| Formula | Symmetry | System | Functional | Remark | Result |
|---|---|---|---|---|---|
| Y-V-Fe compound YV₄Fe₈ | I4/mmm | - | vdW-DF-cx | - | density of states within about 0.4 eV of the Fermi energy 1.173 states/eV per atom; spin polarisation near the Fermi level -4.94 %; largest local magnetic moment (spin contribution) 1.245 μ_B |
| NbTi₂CN₂ | I4/mmm | (110) facet, 8.6 Å thick | r²SCAN | - | mean nearest-neighbor separation 2.058 Å; film thickness measured between the outermost atomic centers 6.813 Å; smallest interatomic separation 1.969 Å |
| BaSiTe₃ | P1̄ | - | PBEsol | - | E_form -0.7 eV per atom |
| potassium sodium actinium iodide KNa₂AcI₆ | R3 | neutral sodium vacancy (site 2 of 2), cell size N_atoms = 30 | PBEsol | - | total spin moment per cell 1 μ_B; largest local magnetic moment (spin contribution) 0.128 μ_B |
| Ti₂CAs | R3̄m | substitutional niobium impurity at the titanium site, 1 in every 14 substituted | r²SCAN | - | density of states within about 0.4 eV of the Fermi energy 0.528 states/eV per atom |
| nickel bismuth fluoride NiBi₂F₈ | - | substitutional lead impurity at the bismuth site in a sheet, 1 in every 6 substituted | SCAN+rVV10 | not the ground state | ionization potential (IP) 8.2 eV |
| Y4Rh2Au | R-3m | (10-11) surface, 4.1 Å film | r2SCAN+SOC | doubtful | density of states within about 0.2 eV of the Fermi energy 0.969 states/eV per atom |
| Sc-Co-Ga compound Sc₂Co₃Ga | P6₃/mmc | (101̄0) facet, 8.6 Å thick | PBEsol+DMFT | - | theoretical energy gap 0.0 eV |
| VNi2Al | P4/mmm | - | LDA | - | density of states within about 0.2 eV of the Fermi energy 0.916 states/eV per atom; average vF 3.248 10⁵ m/s |
| Fe-Co-Pt-Ni compound Fe₂Co₂PtNi | P3m1 | neutral cobalt-on-platinum antisite, cell size N_atoms = 36 | PBEsol | - | density of states within about 0.4 eV of the Fermi energy 0.803 states/eV per atom; spin polarisation near the Fermi level -37.80 %; total spin moment per cell 59.46 μ_B; largest local magnetic moment (spin contribution) 2.804 μ_B |
| Cu3AsSe4 | I-42m | - | LAK | doubtful: the average over energy may be far from the value at the Fermi level itself, and can even change the other way | density of states within about 0.4 eV of the Fermi energy 0.292 states/eV per atom |
| sodium indium gallium sulfide Na₂InGaS₄ | I4̄ | - | PBEsol | - | E_form -0.9 eV per atom |
| Zn₅CdS₅Se | Cm | neutral selenium-on-sulfur antisite (site 1 of 5), 36-atom cell, chemical potentials of the pure elements | PET-MAD-S 1.6 (machine-learned potential) | - | formation energy 0.4 eV |
| lanthanum ruthenium selenide La₅RuSe₄ | I4/m | (100) facet, 9.5 Å thick | HSE06 | - | density of states within about 0.2 eV of the Fermi energy 0.426 states/eV per atom |
| gallium fluoride GaF₃ | Cmcm | neutral fluorine vacancy (site 2 of 4), 24-atom cell, Ga-rich growth conditions | LDA | doubtful: it includes the strain energy of another functional's geometry | formation energy 1.9 eV |
| YNiGa | Pnma | neutral Ni-on-Y antisite, 24-atom cell | r²SCAN | - | average nearest-neighbor outward relaxation at the defect site -0.059 Å; largest atomic shift in the host crystal 0.242 Å |
| Mg-La compound MgLa₂ | Cmcm | (100) facet, 5.7 Å thick | r²SCAN | - | density of states within about 0.2 eV of the Fermi energy 1.358 states/eV per atom |
| Mn₃GeC | I4/mcm | substitutional oxygen impurity at the carbon site, 1 in every 8 substituted | PBEsol | doubtful | substitution energy E_sub -1.2 eV |
| indium aluminum gallium oxide In₂AlGaO₆ | Cm | - | LDA | doubtful: it includes the strain energy of another functional's geometry | E_form -2.2 eV per atom |
| hafnium titanium tin sulfide Hf₂TiSnS₈ | C2/m | - | r²SCAN | - | hole effective mass mh* harmonically averaged over directions 0.887 m_e |
| In₁₂C₂P₃N | P1 | - | PBEsol | - | density of states within about 0.4 eV of the Fermi energy 0.273 states/eV per atom; In₆CN₂–In₆CP₂ mixing energy (C2/m endmembers as reference) 13.46 meV/atom |
| Mg-Pd-Au compound Mg₄Pd₅Au | P4/mmm | (110) facet, 6.8 Å thick | HSE06 | doubtful: it includes the strain energy of another functional's geometry | surface formation energy 1.1 J/m2 |
| CsNiBr3 | P63/mmc | (11-20) surface, 7.4 Å film | HISS | - | electron affinity χ 2.8 eV |
| vanadium carbide V₃C₂ | Cmcm | - | MACE-MPA-0 (machine-learned potential) | - | E_form -0.5 eV per atom |